DFT results

With r2SCAN, we obtain for a Mo_Zn center in Zn₄SeS₃ (P4̄3m, no. 215) (chemically ordered alloy) a r_min(Mo–S), charge state q = -1 of 2.50 Å and a Mo dopant offset from the lattice site at q = -1 of 0.45 Å.